With mBJ, we obtain for Ge2 Nb1 O8 Y1 in No. 119 a computed direct band gap of 3.965 eV.
Calculations on Hf2NiSn3 in R-3m with LAK yield an E_f of 0.09 eV atom⁻¹.
Calculations on Au2 Sr1 Zn1 in No. 166 (on the lattice of SrRh2Zn) with vdW-DF-cx yield a DOS within ~0.2 eV of EF of 0.388 states/eV per atom and an average electron speed at the Fermi level of 7.917 10⁵ m/s.
With DFT-PBEsol, we obtain for Zr4CN3 in Cmmm an elastic Debye temperature θD of 698.3 K.